crystal, space group, case, method, remark, result
CaPd₂Ge₂, I4/mmm, -, SCAN, -, DOS within ~0.2 eV of EF 0.495 states/eV per atom
Ta2W2MoN5, P3m1, -, TPSS, "doubtful: the k-mesh, or the interpolation on it, may be too coarse", DOS within ~0.2 eV of EF 0.395 states/eV per atom
TiNbSi₂, R-3m, -, DFT (PBE), -, DOS within ~0.2 eV of EF 0.594 states/eV per atom; average vF 3.577 10⁵ m/s
Ti₄Mo₂CN, P-3m1, P = 2 GPa, DFT-LDA, -, DOS within ~0.2 eV of EF 0.909 states/eV per atom
PbZnSSe, P4/mmm, -, rev-vdW-DF2, -, DOS within ~0.2 eV of EF 0.221 states/eV per atom; average vF 6.897 10⁵ m/s
NbMo₃, Cmmm, -2% [010] uniaxial strain, r2SCAN meta-GGA, -, DOS within ~0.2 eV of EF 0.483 states/eV per atom; average vF 7.372 10⁵ m/s; strain energy 5.676 meV atom⁻¹; uniaxial tensile stress (negative in compression) -5.640 GPa
HfTiB4, P6/mmm, -, LAK, -, DOS within ~0.2 eV of EF 0.118 states/eV per atom
WMoO6, P4/mmm, -, optB88-vdW, doubtful, DOS within ~0.2 eV of EF 0.115 states/eV per atom
BaAl₄, I4/mmm, (100)-plane biaxial strain: -4.5%, DFT (PBEsol), -, DOS within ~0.2 eV of EF 0.293 states/eV per atom; strain energy 38.21 meV atom⁻¹; average in-plane stress (tensile positive) -6.335 GPa
Nb₂CAs MAX phase, -, (0001)-plane biaxial strain: -1.2%, WC, -, DOS within ~0.2 eV of EF 0.372 states/eV per atom
TaNbCN, R3m, -, WC, -, DOS within ~0.2 eV of EF 0.307 states/eV per atom; average vF 7.718 10⁵ m/s
Co₆TaGeSi, P-6, -, DFT-LDA, -, DOS within ~0.2 eV of EF 1.199 states/eV per atom; spin polarization near EF -10.16 %; largest local magnetic moment (spin contribution) 0.292 μB
HfVS₄, -, 2D slab, DFT (PBE), -, DOS within ~0.2 eV of EF 0.444 states/eV per atom; spin polarization near EF 87.39 %; largest local magnetic moment (spin contribution) 1.025 μB
NbWS4, -, sheet, RPBE, -, DOS within ~0.2 eV of EF 0.445 states/eV per atom
MgSc₄CdAl₂, R-3m, (10-10)-plane biaxial strain: -2%, DFT-LDA, -, DOS within ~0.2 eV of EF 0.719 states/eV per atom; strain energy 8.432 meV atom⁻¹; average in-plane stress (tensile positive) -3.535 GPa
C54 titanium disilicide, -, -, r2SCAN meta-GGA, -, DOS within ~0.2 eV of EF 0.328 states/eV per atom
Li₂SeO, P6₃mc, -, WC, -, DOS within ~0.2 eV of EF 0.240 states/eV per atom
FeIrNi, Imm2, -, BLYP, not the ground state; doubtful, DOS within ~0.2 eV of EF 1.413 states/eV per atom; average vF 2.561 10⁵ m/s
Ru2Br3I3, Amm2, -, rev-vdW-DF2, -, DOS within ~0.2 eV of EF 0.777 states/eV per atom
V₃Se₄, C2/m, -, PW91, -, DOS within ~0.2 eV of EF 0.485 states/eV per atom; spin polarization near EF 14.17 %; largest local magnetic moment (spin contribution) 1.601 μB
AgNi5Sn2, Pm, -, DFT (PBE), -, DOS within ~0.2 eV of EF 0.714 states/eV per atom
ordered Sn₀.₅Ge₀.₅, Imm2, (001)-plane biaxial strain: +1%, vdW-DF-C09, -, DOS within ~0.2 eV of EF 0.062 states/eV per atom
PtTeSe, P3m1, -, DFT-LDA, -, DOS within ~0.2 eV of EF 0.349 states/eV per atom; average vF 5.091 10⁵ m/s
Zr₃AlN, Cmcm, -, DFT (PBE), -, DOS within ~0.2 eV of EF 0.601 states/eV per atom